First-principles data

Task: estimate the DFT (r2SCAN) result for a single C atom inserted into amorphous Ta50C25N25 (ensemble mean over cells, highest-energy saddle on the easiest percolating route) (remark: a learned potential made the glass).
Answer: distance from C to the nearest host atom 1.58 Å and coordination number of C 4.3

Q: What does DFT (r2SCAN) give for a single C atom inserted into amorphous Ta50N32O18 (in the deepest energy well of each simulation box, averaged over boxes) (remark: a most stable site has a host atom moved to another place, and a lower one may have been missed; a learned potential made the glass)?
A: The distance from C to the nearest host atom is 2.13 Å and the coordination number of C is 6.